derived from AMSET without the carriers' screening of phonons (r2SCAN's bands fitted to HSE06's, with spin-orbit coupling), and from the phonons' Boltzmann equation (r2SCAN) predicts that MgBeGe2As4 in I-4 has a peak p-type ZT at 900 K with the lattice thermal conductivity scaled from 300 K of 0.487.

r2SCAN meta-GGA gives Er₆Ni₂Ga intermetallic in #71 a mean imaginary relative permittivity ε″ due to interband transitions in the 800–2500 nm range of 39.0, a mean absorption cross section per unit volume of a small sphere in water at wavelengths from 700 to 1350 nm of 5.0 μm² per μm³ and a mean absorption cross section per unit volume of a small sphere in water at wavelengths from 400 to 700 nm of 17.7 μm² per μm³.

r2SCAN, without spin-orbit coupling, over all directions gives SrSi2O5 in C2/c an effective mass of electrons of 0.49 mₑ.

r2SCAN meta-GGA gives wurtzite GaP(11-20) surface a surface energy γ of 0.80 J m-2. Experimentally, GaP (F-43m) has a surface energy of 2.6 J/m² (single crystal, (100) face, indentation bend fracture).

r2SCANh gives Cs₂TeO₄ in #62 a formation enthalpy of -1.51 eV atom⁻¹.

r2SCAN meta-GGA gives Zr₅Si₃N in #193 a shear modulus G of 109 GPa and a Young's modulus of 266 GPa.

Boltzmann equation in r2SCAN predicts that Ba₃Mn₂O₈ (barium manganese oxide) in #166 (remark: without scattering by spins) has a κL anisotropy (max/min) at 300 K from the r²SCAN phonon BTE of 1.23, a κ_lat along the lowest-conductivity axis (T = 300 K, BTE, r²SCAN) of 0.93 W/mK, an isotropic average of the lattice thermal conductivity tensor at 300 K (Boltzmann transport, r2SCAN meta-GGA) of 1.00 W/mK and a mean phonon thermal conductivity κph at 300 K and 50 nm grain size calculated with the r2SCAN functional of 0.9 W/mK.

r2SCAN+rVV10 predicts that SrLuCuS₃ (strontium lutetium copper sulfide) in #63 has a shear modulus G of 31 GPa and a Young's modulus of 79 GPa.

r2SCAN+rVV10 predicts that the (010) surface of PrRhIn₄ intermetallic in #63 has a work function Φ of 4.21 eV.

r2SCAN+rVV10 predicts that La₅Fe₂B₆ (lanthanum iron boride) in #166 has a mass density of 6.53 g cm⁻³, a decomposition energy ΔEd (compound minus competing phases) of 18 meV per atom, an atomisation energy per atom of 5.64 eV atom⁻¹ and a density of states at the Fermi level of 0.41 per eV per atom.

r2SCAN+U gives the (201) surface of Li₃CuO₃ (lithium copper oxide) in #136 a surface energy γ of 0.92 J m-2.

Boltzmann equation in the hybrid HSE06+D3 predicts that Sc₂GeTe₄ in #166 (temperature: 300) (remark: relaxed again to a volume 10% smaller than its try's) has an orientationally averaged κph at T = 300 K from the BTE with HSE06 force constants of 3.26 W/mK, a HSE06 lattice thermal conductivity along the least conductive direction at 300 K of 1.69 W/mK, an anisotropy factor κ_lat(max)/κ_lat(min) at T = 300 K from the BTE with the HSE06 hybrid functional of 2.39, a HSE06 mean relative line width of the phonon modes at 300 K from the Peierls-Boltzmann equation of 1.64 % and a κC/(κP + κC) at 300 K (phonon BTE, HSE06) of 4.37 %.

r2SCAN+rVV10 gives CdZnGe₂P₄(211) surface in #82 a surface energy γ of 1.03 J m-2.

r2SCAN meta-GGA gives YMn₄Al₈ intermetallic in #139 an atomic volume of 15.5 Å^3/atom.

Boltzmann equation in r2SCAN gives wurtzite ZnSe an off-diagonal fraction κOD/κL at 300 K (BTE, r2SCAN) of 0.31 %, a κL anisotropy (max/min) at 300 K from the r²SCAN phonon BTE of 1.06, a κ_lat along the lowest-conductivity axis (T = 300 K, BTE, r²SCAN) of 16.62 W/mK, an average phonon broadening relative to mode frequency at 300 K from the BTE with the r2SCAN functional of 0.91 %, an isotropic average of the lattice thermal conductivity tensor at 300 K (Boltzmann transport, r2SCAN meta-GGA) of 16.94 W/mK and a mean phonon thermal conductivity κph at 300 K and 20 nm grain size calculated with the r2SCAN functional of 3.85 W/mK. Measurements on ZnSe (sphalerite, F-43m) find a thermal conductivity of 19 W/(m K).

r2SCAN meta-GGA predicts that Sr₂MnO₄ (strontium manganese oxide) in #139 has a formation enthalpy of -2.78 eV atom⁻¹.

r2SCAN+U gives Na₅Fe₃As₂O₁₀ in #1 a formation enthalpy of -1.64 eV atom⁻¹.

r2SCAN meta-GGA gives the (31-1) surface of AgZnGaS₃ (silver zinc gallium sulfide) in #8 a surface energy γ of 0.55 J m-2.

HSE06 hybrid DFT gives CaB₂C₆ in #42 an atomic volume of 11.4 Å^3/atom.

r2SCAN meta-GGA predicts that Ba₆ZrS₈ (barium zirconium sulfide) in #225 has a κL along the highest-κ direction at 300 K (r2SCAN, BTE) of 2.43 W/mK.

r2SCAN meta-GGA gives CeMg₄Rh₂ intermetallic in #136 an atomic volume of 20.7 Å^3/atom.

r2SCAN+DMFT at 600 K with U = 6.3 eV, J = 0.4 eV and a fixed double counting predicts that Fe₂Be intermetallic in #140 (u: 6.3, j: 0.4, double counting: fixed, bands: r2scan, kelvin: 600) (remark: with mostly assumed scattering) has a κe(600 K) from paramagnetic DMFT of 25.6 W/mK.

r2SCAN meta-GGA predicts that YCuSn₂ intermetallic in #129 has a shear modulus G of 38 GPa and a Young's modulus of 96 GPa.

r2SCAN+DMFT at 600 K with a fixed double counting gives Fe13Co3 in P4/mmm a DMFT luminous transmittance of a 10 nm thick metallic film of 18 %, an energy gap of the paramagnetic phase in the DMFT optical-response calculation of 0.0 eV, a DMFT optical conductivity integrated up to 0.5 eV, normalized to the band-structure value of 62 %, an α(5000 nm) from DMFT of 39.2 per μm, a 5000 nm optical reflectivity within DMFT of 88 % and a flat-surface solar absorptivity calculated by DMFT of 28.2 %.

r2SCAN meta-GGA gives Mn₃Fe₃Si₂B in #189 a mass density of 6.58 g cm⁻³, a decomposition energy ΔEd (compound minus competing phases) of 19 meV per atom, an atomisation energy per atom of 4.67 eV atom⁻¹ and a density of states at the Fermi level of 0.63 per eV per atom.

ensemble Monte Carlo (on r2SCAN's valleys corrected by HSE06) gives MgHgO₂ (magnesium mercury oxide) in #166 (remark: with imaginary phonons left out) an electron peak velocity v_peak at 600 K of 1.297 10⁷ cm/s, a field required for 90% of maximum electron velocity at 600 K of 260 kV/cm, an electron drift mobility in the field direction from Monte Carlo simulation at 600 K of 75 cm²/Vs, an ensemble-averaged electron energy at a field of 100 kV/cm and a lattice temperature of 600 K of 0.100 eV, an electron ⟨v⟩ over the first 50 nm travelled at F = 100 kV/cm and T = 600 K of 0.60 10⁷ cm/s and an electron drift velocity at 100 kV/cm and 600 K of 0.63 10⁷ cm/s.

r2SCAN meta-GGA predicts that Sr₃Ga₂O₆ (strontium gallium oxide) in #148 has a mass density of 4.64 g cm⁻³, a decomposition energy ΔEd (compound minus competing phases) of 45 meV per atom and an atomisation energy per atom of 5.18 eV atom⁻¹.

r2SCAN meta-GGA predicts that LaPoF in #194 has a total magnetic moment per atom of 0.00 μB per atom.

DFT (PBEsol) gives VN (vanadium nitride) in #225 a formation enthalpy of -1.17 eV atom⁻¹. Experiment gives it a formation enthalpy of -52 kcal/mol, or -1.13 eV/atom (298 K).

r2SCAN meta-GGA predicts that Y₆O (yttrium oxide) in #62 has an atomic volume of 27.9 Å^3/atom.

HSE06 hybrid DFT gives BaCaZr2O6 in I4mm an atomic volume of 14.5 Å^3/atom.

r2SCAN, from the elastic constants predicts that Zn₂PI in #122 has a vL (polycrystal) of 3.92 km/s, a vt (polycrystal) of 2.11 km/s and a Debye characteristic temperature from elastic data of 236 K.